First-principles data

According to r2SCAN meta-GGA, the (0001) surface plane of HfMn6Sn6 [P6/mmm] (outermost layer a half-occupied layer of Sn, subsurface Sn) has a moment within spheres of topmost atoms (Mn) of 3.85 μB.

At the r2SCAN meta-GGA level, the (110) surface plane of kusachiite (Bi2CuO4) (outermost layer a half-occupied layer of Bi, subsurface 2 O) shows a moment within spheres of topmost atoms (Cu) of 0.61 μB.

According to r2SCAN meta-GGA, the (0001) surface of FeWN2 [P63/mmc] (ending in half a plane of Fe over N) has a moment within spheres of topmost atoms (Fe) of 3.12 μB.

At the r2SCAN meta-GGA level, the (001) surface plane of Fe2As [P4/nmm] (outermost layer FeAs, subsurface 2 Fe) shows a moment within spheres of topmost atoms (Fe) of 2.97 μB.

According to r2SCAN meta-GGA, the (001) surface of Ba4Ru3O10 [Cmce] (ending in half a plane of O over RuO2) has a moment within spheres of topmost atoms (Ru) of 1.04 μB.

According to r2SCAN meta-GGA, the (132) surface plane of MnFe5Al6 [Cmmm] (outermost layer MnFe5Al6, subsurface MnFe5Al6) has a moment within spheres of topmost atoms (Fe) of 2.70 μB and a moment within spheres of topmost atoms (Mn) of 3.77 μB.

At the r2SCAN meta-GGA level, the (1-10) surface of Ba2Cu2CrF12 [P-1] (ending in F over F, F and Cu) shows a moment within spheres of topmost atoms (Cu) of 0.79 μB and a moment within spheres of topmost atoms (Cr) of 1.85 μB.

According to r²SCAN+U, the (10-10) surface of ZnNiPdF6 [P-31c] (ending in ZnF2 (out of ZnNiF4) over NiF2 (out of ZnNiF4) and Pd2F4) has a moment within spheres of topmost atoms (Ni) of 1.74 μB and a moment within spheres of topmost atoms (Pd) of 0.00 μB.

At the r2SCAN meta-GGA level, the (001) surface of CrCoSi [Pnma] (ending in Cr over Si) shows a moment within spheres of topmost atoms (Cr) of 3.38 μB and a moment within spheres of topmost atoms (Co) of 1.09 μB.

At the r2SCAN meta-GGA level, the (010) surface plane of BaIrO3 [C2/c] (outermost layer a half-occupied layer of Ba2Ir2, subsurface O) shows a moment within spheres of topmost atoms (Ir) of 0.00 μB.

According to r2SCAN meta-GGA, the (001) surface plane of Sr2ScIrO6 [C2/m] (outermost layer a half-occupied layer of Sc, subsurface O) has a moment within spheres of topmost atoms (Ir) of 0.73 μB.

According to r2SCAN meta-GGA, the (10-14) surface plane of LiRhF6 [R-3] (outermost layer F, subsurface F) has a moment within spheres of topmost atoms (Rh) of 1.02 μB.

At the r2SCAN meta-GGA level, the (10-1) surface plane of AgPtF6 [P-1] (outermost layer a half-occupied layer of F, subsurface F) shows a moment within spheres of topmost atoms (Ag) of 0.40 μB.

At the r²SCAN+U level, the (010) surface plane of Na2MnGeO4 [Pc] (outermost layer NaMnO, subsurface O, O and Ge) shows a moment within spheres of topmost atoms (Mn) of 3.89 μB.

According to r²SCAN+rVV10, the (110) surface plane of Pr2USe5 [Pnma] (outermost layer Se, subsurface Se, Se, Se and 2 Pr) (remark: 4f moments left out) has a moment within spheres of topmost atoms (U) of 2.03 μB.

According to r2SCAN meta-GGA, the (001) surface plane of LaCoGe2 [Cmcm] (outermost layer LaCoGe2, subsurface LaCoGe2) has a moment within spheres of topmost atoms (Co) of 1.86 μB.

At the r2SCAN meta-GGA level, the (010) surface of GdP5 [P21/m] (ending in half a plane of GdP over P) shows a moment within spheres of topmost atoms (Gd) of 7.00 μB.

At the r2SCAN meta-GGA level, the (110) surface plane of brannerite-type CuV2O6 [C2/m] (outermost layer O, subsurface O and V) shows a moment within spheres of topmost atoms (Cu) of 0.64 μB.

According to r2SCAN meta-GGA, the (10-10) surface plane of GdNiP [P63/mmc] (outermost layer a half-occupied layer of Gd, subsurface NiP) has a moment within spheres of topmost atoms (Gd) of 7.13 μB.

At the r2SCAN meta-GGA level, the (110) surface plane of U2Pt2In [P4/mbm] (outermost layer a half-occupied layer of In, subsurface U) shows a moment within spheres of topmost atoms (U) of 2.57 μB.

According to r2SCAN meta-GGA, the (010) surface plane of CrSnO4 [Cmmm] (outermost layer O, subsurface CrSnO2) has a moment within spheres of topmost atoms (Cr) of 1.72 μB.

According to r²SCAN+rVV10, the (110) surface plane of Cu(BF4)2 [C2/m] (outermost layer F, subsurface F and B) has a moment within spheres of topmost atoms (Cu) of 0.77 μB.

At the r2SCAN meta-GGA level, the (100) surface of CrGe [P213] (ending in Cr over Ge) shows a moment within spheres of topmost atoms (Cr) of 3.31 μB.

According to r2SCAN meta-GGA, the (100) surface plane of ScMnAsO [P4/nmm] (outermost layer ScMnAsO, subsurface ScMnAsO) has a moment within spheres of topmost atoms (Mn) of 3.90 μB.